Simulation summary

We ran LDA on sphalerite-structure GaN:(Be,Sn) with 4.17 at.% Be and 4.17 at.% Sn relative to all cations (zero stress, one Ga$_{44}$Be$_{2}$Sn$_{2}$N$_{48}$ special quasirandom structure (SQS)) (remark: not checked against measurements) and found that its ΔE vs. wurtzite (B4) is 18.0 meV per formula unit.
When rock-salt Zn$_{0.67}$Mg$_{0.33}$O with 4.17% La substitution and 2.08% compensating cation vacancies (both per cation site) (zero stress, one Zn$_{29}$Mg$_{16}$La$_{2}$O$_{48}$ special quasirandom structure (SQS)) is calculated with HSE06 on r²SCAN+rVV10 geometries (remark: the same calculation in r2SCAN+rVV10 missed its lab check), the ΔE vs. wurtzite (B4) is 126.9 meV per formula unit.
We ran r²SCAN+rVV10 on rock salt ZnO with S on 8.33% of the anion sites (no external stress, supercell composition Zn$_{48}$O$_{44}$S$_{4}$) (remark: this method missed its lab check) and found that its ΔE vs. wurtzite (B4) is 229.9 meV per formula unit.
When zinc blende ZnS doped with 8.33% Mg on the cation sites (zero stress, one Zn$_{44}$Mg$_{4}$S$_{48}$ special quasirandom structure (SQS)) is calculated with GGA-PBEsol (remark: not checked against measurements), the ΔE vs. wurtzite (B4) is -4.0 meV per formula unit.
When rock salt AlN with Be on 25% of the cation sites and Si on 25% of the cation sites (stress-free, one quasi-random Al24Be12Si12N48 cell) is calculated with HSE06 on r²SCAN+rVV10 geometries (remark: the same calculation in r2SCAN+rVV10 missed its lab check), the ΔE vs. wurtzite (B4) is 533.6 meV per formula unit.
We ran GGA-PBEsol on layered hexagonal Al$_{0.75}$Sc$_{0.25}$N co-doped with 8.33 cat% Ca and 8.33 cat% Ti, held flat (zero stress, one Al$_{28}$Sc$_{12}$Ti$_{4}$Ca$_{4}$N$_{48}$ special quasirandom structure (SQS)) (remark: not checked against measurements) and found that its ΔE vs. wurtzite (B4) is 46.5 meV per formula unit.
We ran r²SCAN on rock salt AlN with C on 4.17% of the anion sites and O on 4.17% of the anion sites (no external stress, supercell composition Al$_{48}$C$_{2}$N$_{44}$O$_{2}$) (remark: the same calculation in r2SCAN+rVV10 missed its lab check) and found that its ΔE vs. wurtzite (B4) is 333.2 meV per formula unit.
We ran r²SCAN+rVV10 on rock salt Al0.75Sc0.25N with P on 2.08% of the anion sites (zero stress, one Al$_{36}$Sc$_{12}$PN$_{47}$ special quasirandom structure (SQS)) (remark: this method missed its lab check) and found that its ΔE vs. wurtzite (B4) is 210.9 meV per formula unit.
We ran r²SCAN+rVV10 on Al-doped layered hexagonal Zn$_{0.67}$Mg$_{0.33}$O with charge-compensating cation vacancies (Al on 12.5%, vacancies on 6.25% of cation sites), layers held flat (zero stress, one Zn$_{23}$Mg$_{16}$Al$_{6}$O$_{48}$ special quasirandom structure (SQS)) (remark: not checked against measurements) and found that its ΔE vs. wurtzite (B4) is -2.0 meV per formula unit.
We ran GGA-PBEsol on rock salt ZnO with Co on 16.7% of the cation sites (stress-free, one quasi-random Zn40Co8O48 cell) (remark: the same calculation in r2SCAN+rVV10 missed its lab check; a structure has almost no gap, so the k-mesh may be too coarse) and found that its ΔE vs. wurtzite (B4) is 191.7 meV per formula unit.
We ran HSE06 on r²SCAN+rVV10 geometries on layered hexagonal AlN co-doped with 4.17 cat% Be and 4.17 cat% Ge, held flat (zero stress, one Al$_{44}$Be$_{2}$Ge$_{2}$N$_{48}$ special quasirandom structure (SQS)) (remark: not checked against measurements) and found that its ΔE vs. wurtzite (B4) is 244.6 meV per formula unit.
When rocksalt-structured AlN with 8.33% of its cation sites taken by B and 8.33% by Y (zero stress, one Al$_{40}$B$_{4}$Y$_{4}$N$_{48}$ special quasirandom structure (SQS)) is calculated with r²SCAN (remark: the same calculation in r2SCAN+rVV10 missed its lab check), the ΔE vs. wurtzite (B4) is 368.8 meV per formula unit.
When zinc blende AlN with Mg on 12.5% of the cation sites and Hf on 12.5% of the cation sites (stress-free, one quasi-random Al36Mg6Hf6N48 cell) is calculated with r²SCAN (remark: not checked against measurements), the ΔE vs. wurtzite (B4) is 113.4 meV per formula unit.
We ran LDA on layered hexagonal Al$_{0.75}$Sc$_{0.25}$N (layers constrained to be planar) co-doped with 2.08% Si on the cation sublattice and 2.08% C on the anion sublattice (zero stress, one Al$_{35}$Sc$_{12}$SiCN$_{47}$ special quasirandom structure (SQS)) (remark: not checked against measurements) and found that its ΔE vs. wurtzite (B4) is 80.4 meV per formula unit.
When zinc blende Zn$_{0.67}$Mg$_{0.33}$O doped with Si on 4.17% of cation sites, charge-compensated by cation vacancies on 4.17% of cation sites (zero stress, one Zn$_{28}$Mg$_{16}$Si$_{2}$O$_{48}$ special quasirandom structure (SQS)) is calculated with r²SCAN (remark: not checked against measurements), the ΔE vs. wurtzite (B4) is 42.9 meV per formula unit.
When sphalerite-structure Al$_{0.67}$Sc$_{0.33}$N:(Zn,Ti) with 2.08 at.% Zn and 2.08 at.% Ti relative to all cations (zero stress, one Al$_{30}$Sc$_{16}$TiZnN$_{48}$ special quasirandom structure (SQS)) is calculated with r²SCAN (remark: not checked against measurements), the ΔE vs. wurtzite (B4) is 107.2 meV per formula unit.
When sphalerite-structure Al$_{0.75}$Sc$_{0.25}$N:(Zn,Zr) with 4.17 at.% Zn and 4.17 at.% Zr relative to all cations (zero stress, one Al$_{32}$Sc$_{12}$Zr$_{2}$Zn$_{2}$N$_{48}$ special quasirandom structure (SQS)) is calculated with GGA-PBEsol (remark: not checked against measurements), the ΔE vs. wurtzite (B4) is 101.2 meV per formula unit.
When rock salt Zn0.67Mg0.33O with Sn on 4.17% of the cation sites and compensating vacancies on 4.17% of the cation sites (stress-free, one quasi-random Zn28Mg16Sn2O48 cell) is calculated with r²SCAN (remark: the same calculation in r2SCAN+rVV10 missed its lab check), the ΔE vs. wurtzite (B4) is -1.2 meV per formula unit.
When zinc blende Al0.67Sc0.33N with As on 8.33% of the anion sites (stress-free, one quasi-random Al32Sc16N44As4 cell) is calculated with LDA (remark: not checked against measurements), the ΔE vs. wurtzite (B4) is 104.0 meV per formula unit.
We ran r²SCAN on halite-structured AlN with a cation-site Mg occupancy of 12.5% and compensating nitrogen vacancies making up 4.17% of the N sublattice (zero stress, one Al$_{42}$Mg$_{6}$N$_{46}$ special quasirandom structure (SQS)) (remark: the same calculation in r2SCAN+rVV10 missed its lab check) and found that its ΔE vs. wurtzite (B4) is 234.7 meV per formula unit.
We ran LDA on rocksalt-structured ZnO with 8.33% of its cation sites taken by Na and 8.33% by Ga (zero stress, one Zn$_{40}$Na$_{4}$Ga$_{4}$O$_{48}$ special quasirandom structure (SQS)) (remark: the same calculation in r2SCAN+rVV10 missed its lab check) and found that its ΔE vs. wurtzite (B4) is 115.1 meV per formula unit.
We ran r²SCAN+rVV10 on rocksalt-structured AlN with 8.33% of its cation sites taken by Ga and 8.33% by Lu (zero stress, one Al$_{40}$Ga$_{4}$Lu$_{4}$N$_{48}$ special quasirandom structure (SQS)) (remark: this method missed its lab check) and found that its ΔE vs. wurtzite (B4) is 355.9 meV per formula unit.
We ran r²SCAN on sphalerite-structure Al$_{0.75}$Sc$_{0.25}$N:(Mg,Zr) with 8.33 at.% Mg and 8.33 at.% Zr relative to all cations (zero stress, one Al$_{28}$Sc$_{12}$Zr$_{4}$Mg$_{4}$N$_{48}$ special quasirandom structure (SQS)) (remark: not checked against measurements) and found that its ΔE vs. wurtzite (B4) is 119.2 meV per formula unit.
When zinc blende Al0.67Sc0.33N with Hf on 8.33% of the cation sites and C on 8.33% of the anion sites (stress-free, one quasi-random Al28Sc16Hf4C4N44 cell) is calculated with GGA-PBEsol (remark: not checked against measurements), the ΔE vs. wurtzite (B4) is 143.6 meV per formula unit.
When AlN in the zinc blende structure with As on 2.08% of anion sites (no external stress, supercell composition Al$_{48}$N$_{47}$As) is calculated with GGA-PBEsol (remark: not checked against measurements), the ΔE vs. wurtzite (B4) is 41.7 meV per formula unit.
We ran r²SCAN on rock salt AlN with Mg on 25% of the cation sites and Zr on 25% of the cation sites (stress-free, one quasi-random Al24Mg12Zr12N48 cell) (remark: the same calculation in r2SCAN+rVV10 missed its lab check) and found that its ΔE vs. wurtzite (B4) is 25.7 meV per formula unit.
We ran GGA-PBEsol on sphalerite-structure AlN:(Ga,Gd) with 16.7 at.% Ga and 16.7 at.% Gd relative to all cations (zero stress, one Al$_{32}$Ga$_{8}$Gd$_{8}$N$_{48}$ special quasirandom structure (SQS)) (remark: not checked against measurements; sensitive to the k-mesh or electronic state) and found that its ΔE vs. wurtzite (B4) is 41.8 meV per formula unit.
We ran GGA-PBEsol on sphalerite-structure AlN:(B,La) with 12.5 at.% B and 12.5 at.% La relative to all cations (zero stress, one Al$_{36}$B$_{6}$La$_{6}$N$_{48}$ special quasirandom structure (SQS)) (remark: not checked against measurements) and found that its ΔE vs. wurtzite (B4) is 31.6 meV per formula unit.
We ran r²SCAN+rVV10 on rocksalt-structured ZnO with 16.7% of its cation sites taken by Li and 16.7% by In (zero stress, one Zn$_{32}$Li$_{8}$In$_{8}$O$_{48}$ special quasirandom structure (SQS)) (remark: this method missed its lab check) and found that its ΔE vs. wurtzite (B4) is -12.6 meV per formula unit.
We ran GGA-PBEsol on layered hexagonal GaN co-doped with 8.33 cat% Li and 16.7 cat% Zr, held flat (zero stress, one Ga$_{36}$Zr$_{8}$Li$_{4}$N$_{48}$ special quasirandom structure (SQS)) (remark: not checked against measurements) and found that its ΔE vs. wurtzite (B4) is 240.5 meV per formula unit.
When layered hexagonal ZnO co-doped with 16.7 cat% Li and 16.7 cat% Sc, held flat (zero stress, one Zn$_{32}$Li$_{8}$Sc$_{8}$O$_{48}$ special quasirandom structure (SQS)) is calculated with r²SCAN+rVV10 (remark: not checked against measurements), the ΔE vs. wurtzite (B4) is 20.2 meV per formula unit.
We ran HSE06 on r²SCAN+rVV10 geometries on rocksalt-structured GaN with 16.7% of its cation sites taken by Ca and 8.33% by Nb (zero stress, one Ga$_{36}$Ca$_{8}$Nb$_{4}$N$_{48}$ special quasirandom structure (SQS)) (remark: the same calculation in r2SCAN+rVV10 missed its lab check) and found that its ΔE vs. wurtzite (B4) is 523.5 meV per formula unit.